{"compound": "gas-phase CF3⁺ formation via e⁻ + B(CF3)Cl2 → BCl2 + CF3⁺ + 2e⁻", "method": "PBE0-D3(BJ)//ωB97X-D3(BJ)", "remark": "not checked against measurements", "thermodynamic threshold energy at 0 K [eV]": 13.16}
{"compound": "additional copper atom in the amorphous Si3N4 matrix", "system": "energetically preferred site of each cell, arithmetic mean over cells", "method": "DD-PBE0 on r²SCAN geometries", "remark": "not checked against measurements; a learned potential made the glass; the guest binds to a flaw of the glass in some cells; an electronic state is unsure", "double donor level (2+/+) above E_v [eV]": 0.64}
{"compound": "clean Ru(0001) surface", "system": "reaction RuCpEt(CO)2 → C9H9O2Ru* + H* (by C-H scission; RuCpEt(CO)2 = dicarbonyl(cyclopentadienyl)(ethyl)ruthenium) at a full inhibitor layer of acetic acid (bound by AcOH → C2H3O2* + ½ H2; 7.6 per nm²), less one molecule per cell,, 1.57 nm² supercell, gas pressure 10 Pa", "method": "transition-state theory on rev-vdW-DF2//r²SCAN+rVV10", "remark": "not checked against measurements; a product has no bond to the surface, and might desorb; other bonds change too; with estimated vibrations", "log10(k_−1/s⁻¹) for the reverse step at 250 °C": 10.7}
{"compound": "V_OH defect (one H inside an O vacancy) in a-In-Ga-Zn-O with In:Ga:Zn = 4:1:1", "system": "H bound to a pair of In atoms at distances of 1.91 and 2.23 Å, q = +1, no O closer to H than the one at 2.62 Å", "method": "DFT (r2SCAN)", "remark": "a learned potential made the glass; this method's wavenumbers just missed their lab check", "highest harmonic vibrational frequency of H [1/cm]": 1238, "Bader charge on H [e]": -0.51}
{"compound": "P21/c ZrO2 with 6.25% of the cations replaced by Ag, charge-balanced by O vacancies at 4.69% site concentration", "system": "cell and ions relaxed to zero stress, single Zr30Ag2O61 SQS cell", "method": "r²SCAN+rVV10", "remark": "not checked against measurements", "shortest lattice parameter of the pseudocubic cell [angstrom]": 5.141, "median of the three pseudocubic lattice parameters [angstrom]": 5.216, "maximum pseudocubic lattice parameter [angstrom]": 5.320}
{"compound": "gas-phase dissociation RhCp → Rh + Cp", "method": "ωB97M-V//ωB97X-D3(BJ)", "remark": "not checked against measurements; a ground state's spin is unsure; an atom's spin-orbit lowering may be too small", "D_0 [eV]": 3.30}
{"compound": "5-layer stack of WS2 in AbA CaC AbA BaB AbA stacking", "system": "sites labeled bottom to top, uppercase for anions and lowercase for cations", "method": "HSE06 on r²SCAN+rVV10 geometries", "remark": "not checked against measurements", "E_VBM(Γ) − E_vac (top side) [eV]": -5.542, "contribution of layer 1 from the bottom to the valence band maximum [%]": 5, "contribution of layer 2 from the bottom to the valence band maximum [%]": 23, "contribution of layer 3 from the bottom to the valence band maximum [%]": 38, "contribution of layer 4 from the bottom to the valence band maximum [%]": 28, "contribution of layer 5 from the bottom to the valence band maximum [%]": 6}
{"compound": "gas-phase dissociative ionization e⁻ + AsH2(OSiMe3) → AsH2 + OSiMe3⁺ (rearranged) + 2 e⁻", "method": "CCSD(T)//ωB97X-D3(BJ)", "remark": "not checked against measurements", "thermodynamic threshold energy at 0 K [eV]": 9.51}
{"compound": "gaseous NiCl2(NH3)⁺", "system": "doublet, cation of: amminedichloronickel", "method": "PBE0-D3(BJ)//ωB97X-D3(BJ)", "remark": "a ground state's spin is unsure", "ΔE_elec (quartet − doublet) [eV]": -0.12}
{"compound": "dissociative electron attachment to gas-phase TiF3(NH3) yielding F⁻ and TiF2(NH3)", "method": "B2GP-PLYP-D3(BJ)//ωB97X-D3(BJ)", "remark": "not checked against measurements", "thermodynamic threshold energy at 0 K [eV]": 2.79}
{"compound": "gas-phase dissociative ionization e⁻ + Ti(NH2)(NMe2)2 → Ti(NMe2)2 + NH2⁺ + 2 e⁻", "method": "B2GP-PLYP-D3(BJ)//ωB97X-D3(BJ)", "remark": "not checked against measurements", "thermodynamic threshold energy at 0 K [eV]": 15.22}
{"compound": "gas-phase reaction B(iBu)Cl2 → BHCl2 + Me2C=CH2", "method": "ωB97M(2)//PBE0-D3(BJ)", "remark": "the same calculation in ωB97M-V missed its lab check", "enthalpy of activation at 298 K (one step) [kJ mol⁻¹]": 140.3}
{"compound": "the reaction AlH(Me-amd)* → AlH* + Me-amd* on Al/Ni-terminated NiAl(110)", "system": "Me-amd: N,N'-dimethylacetamidinate", "method": "optB88-vdW//rev-vdW-DF2", "remark": "the same calculation in rev-vdW-DF2 missed its lab check; the saddle has no imaginary mode on a rigid slab", "forward barrier E_a,fwd, referenced to the adsorbed reactant [eV]": 1.39}
{"compound": "Ce:Hf0.5Zr0.5O2 in the non-polar Pbcn phase, 6.25% Ce on cation sites", "system": "cell and ions relaxed to zero stress, single Hf15Zr15Ce2O64 SQS cell", "method": "DFT (r2SCAN)", "remark": "not checked against measurements", "calculated band gap (counting any defect levels) [eV]": 2.48}
{"compound": "Ga-substituted polar orthorhombic Hf0.5Zr0.5O2 with Ga on 6.25% of cation sites and 1.56% of the O sites vacant to compensate it", "system": "(111) thin film, +2% epitaxial strain, one Hf15Zr15Ga2O63 SQS supercell, lowest unconstrained path found for ferroelectric switching of 32 f.u.", "method": "HSE06 on r²SCAN+rVV10 geometries", "calculated band gap (at the transition state) [eV]": 5.20}
{"compound": "the gas-phase dissociative ionization e⁻ + GaH2(PH3) → GaH2⁺ + PH3 + 2 e⁻", "method": "B2GP-PLYP-D3(BJ)//ωB97X-D3(BJ)", "remark": "not checked against measurements", "thermodynamic threshold energy at 0 K [eV]": 7.45}
{"compound": "interstitial H in amorphous In-Ga oxide (In:Ga = 1:5)", "system": "mean over sites, Fermi level at the conduction band minimum, against ½H2", "method": "HSE06 (relaxed in HSE06)", "remark": "a learned potential made the glass; not checked against measurements; some of its traps are shallow in r2SCAN, and may ionise in a larger cell", "E^f (q = -1) [eV]": 0.49}
{"compound": "amorphous oxide with a metal composition of In:Ga:Zn = 1:1:2", "system": "O atom (bonded to 1 In, 1 Ga and 2 Zn; 2.92 Å from the defect) at an O vacancy (charge +2; the missing O was bonded to 1 Ga and 2 Zn; nearest metals Zn at 1.9 Å, Zn at 2.1 Å, Ga at 2.6 Å, Ga at 3.1 Å and Zn at 3.2 Å)", "method": "LAK on r²SCAN geometries", "remark": "such values missed their lab check; a learned potential made the glass", "¹⁷O quadrupolar coupling constant C_Q [MHz]": -3.60}
{"compound": "InGaZnO4 in a low-density amorphous state at 5.24 g/cm³", "system": "O atom (neighbours Ga at 1.77 Å (which has 4 O), Zn at 1.96 Å (4 O), Zn at 1.99 Å (4 O); 3.01 Å from the defect) at an O vacancy holding one H (charge -1; as H on metal; the missing O was bonded to 2 Ga and 1 Zn; nearest metals Ga at 1.8 Å, Zn at 2.0 Å, Ga at 2.8 Å, Zn at 3.1 Å and Zn at 3.6 Å)", "method": "HSE06 on r²SCAN geometries", "remark": "such values missed their lab check; a learned potential made the glass; it may ionize in a larger cell; metals trap two of the electrons, and in HSE06 such forms are almost never as stable as charge +1", "¹⁷O quadrupolar coupling constant C_Q [MHz]": -4.84, "EFG asymmetry parameter η": 0.85}
{"compound": "the reaction RhCl(PF3)2* → Rh(PF3)2* + Cl* on Rh(111) precovered with 2.5 Cl per nm²", "system": "1.57 nm² cell", "method": "rev-vdW-DF2", "remark": "this method missed its lab check on clean surfaces' barriers", "TS energy vs. gas-phase reactant [eV]": -3.21, "transition-state energy relative to that on the clean surface, both referenced to the gas phase [eV]": 0.04}
{"compound": "H3O⁺-assisted hydrolytic cleavage of the Ge–O linkage of Ge(OH)3-OSiH3 (a molecular model of SiGe oxide) in water", "system": "explicit solvation by 3 further H2O, 1 mol dm⁻³ etchant, by an associative mechanism", "method": "PBE0-D3(BJ)/SMD//B3LYP-D4", "remark": "this method missed its lab check; the change with temperature is unreliable; probably too high, as the hydronium must stay beside the bond", "common logarithm of the transition-state theory (TST) rate per bond per second in 1 molar etchant at 80 °C": 2.2, "common logarithm of the transition-state theory (TST) rate per bond per second in 1 molar etchant at 160 °C": 2.2}
{"compound": "wurtzite zinc monoxide", "system": "vacancy-tin pair (V_Zn–Sn_Zn), charge +2, spin 1, about Cs symmetry, nucleus: Zn with 4 O at 1.94 to 2.00 Å, 2.0 Å from the atom with the most spin, mean of 2 alike", "method": "DD-PBE0 on HSE06 geometries", "remark": "the isotropic part lacks core polarization", "isotropic hyperfine coupling constant of ⁶⁷Zn [MHz]": -9.78, "⁶⁷Zn anisotropic hyperfine constant b (A∥ = a + 2b) [MHz]": -0.97}
{"compound": "cubic diamond (carbon)", "system": "silver substitutional (Ag_C), charge state 0, 3 unpaired spins", "method": "DFT (PBEsol)", "remark": "from a small supercell, whose images affect the defect strongly", "onsite force constant Φ_ii of the silver atom along any direction [eV/Å²]": 35.9}
{"compound": "hydroxylated m-ZrO2(-111) surface (4.5 bridging OH/nm²)", "system": "reaction OH* + Hacac → acac* + H2O (Hacac = acetylacetone (enol)), 1.33 nm² supercell, gas pressure 10 Pa", "method": "transition-state theory on optB88-vdW//r²SCAN+rVV10", "remark": "r2SCAN+rVV10 missed its lab check on sticking probabilities; an upper limit; no saddle was found; with estimated vibrations", "log10 of the site-normalized net reaction rate in s⁻¹ at 150 °C, with competing channels neglected": 4.4, "log10 of the site-normalized net reaction rate in s⁻¹ at 250 °C, with competing channels neglected": 4.4, "log10 of the site-normalized net reaction rate in s⁻¹ at 350 °C, with competing channels neglected": 4.3, "log10 of the site-normalized net reaction rate in s⁻¹ at 450 °C, with competing channels neglected": 4.2}
{"compound": "gas-phase reaction Sn(NHtBu)4 → Sn(NH2)(NHtBu)3 + Me2C=CH2", "method": "PBE0-D3(BJ)", "remark": "not checked against measurements", "reaction enthalpy ΔH_r at T = 298 K [kJ mol⁻¹]": 69.0, "reaction entropy at 298 K and 1 bar [J/(mol K)]": 201}
{"compound": "Cu1 Ge1 Sc1", "space_group": "P-62m, no. 189", "system": "cell and coordinates from the r²SCAN meta-GGA", "method": "DFT (PBEsol)", "mean Fermi velocity v_F [×10⁵ m/s]": 3.80}
{"compound": "clean Al(111) surface", "system": "Cl atom (in Cl2MoO2; bonded to Mo) of reacted MoO2Cl2 (split into ClMo (on Al), 2 × O (on Al) and Cl (on Al)), surface coverage 0.91 nm⁻²", "method": "PBEsol ΔSCF on r²SCAN+rVV10 geometries", "remark": "not checked against measurements; other products may be lower", "chemical shift of the chlorine 2p3/2 binding energy relative to chlorine bonded to molybdenum in MoO2Cl2 vapour, corrected by adding the work function of the adsorbate-free surface [eV]": -4.17}
{"compound": "Al(iPr-amd)I2 adsorbed on Al-terminated θ-CuAl2(001)", "system": "iPr-amd: N,N'-diisopropylacetamidinate", "method": "rev-vdW-DF2", "remark": "this method missed its lab check; some starts fell apart, so it may be short-lived", "binding energy to the surface (negative if bound) [eV]": -1.40, "reaction energy of formation from solid aluminum and the gases CH4, NH3, HI and H2 [eV]": 1.86}
{"compound": "α-cristobalite SiO2(101) surface with 4.9 Cl atoms per nm²", "system": "reaction HfCl4 → HfCl3* + Cl* (opening one of the surface's Si-O bonds), 1.63 nm² supercell, gas pressure 10 Pa", "method": "transition-state theory on HSE06-D3(BJ)//r²SCAN+rVV10", "remark": "r2SCAN+rVV10 missed its lab check on sticking probabilities; the product can fall back, so it assumes a further step that takes 1 s", "log10 of the site-normalized net reaction rate in s⁻¹ at 150 °C, with competing channels neglected": -30.4, "log10 of the site-normalized net reaction rate in s⁻¹ at 250 °C, with competing channels neglected": -27.1, "log10 of the site-normalized net reaction rate in s⁻¹ at 350 °C, with competing channels neglected": -24.8, "log10 of the site-normalized net reaction rate in s⁻¹ at 450 °C, with competing channels neglected": -23.2}
{"compound": "gas-phase reaction W(CO)5(SMe2) → W(CO)5 + Me2S", "method": "a collision-limit estimate on CCSD(T)//PBE0-D3(BJ)", "remark": "not checked against measurements", "log10 of an upper bound on the high-pressure rate constant in s⁻¹ at 200 °C": 1.1, "log10 of an upper bound on the high-pressure rate constant in s⁻¹ at 300 °C": 4.1, "log10 of an upper bound on the high-pressure rate constant in s⁻¹ at 400 °C": 6.3}
{"compound": "gaseous PtF3", "method": "PBE0-D3(BJ)", "minimum Pt-F distance from the central atom to a ligand [angstrom]": 1.850, "longest Pt–F coordination distance at the Pt center [angstrom]": 1.867, "intrinsic atomic orbital charge on the central Pt [e]": 1.45, "net atomic charge of the central platinum atom by Bader partitioning [e]": 1.52}
{"compound": "amorphous oxide with a metal composition of In:Ga:Zn = 10:1:1", "system": "Zn atom (neighbours O at 1.91, 1.93, 2.00 and 2.06 Å; nearest metal In at 2.84 Å), defect-free quenched configuration #3", "method": "r²SCAN ΔSCF", "remark": "not checked against measurements; a learned potential made the glass", "Zn 2p BE shift vs. mean Zn BE of the defect-free film [eV]": 0.42}